Q: What does r²SCAN give for BaMgBi2 in I4/mmm?
A: The total magnetic moment per atom is 0.00 μB/atom.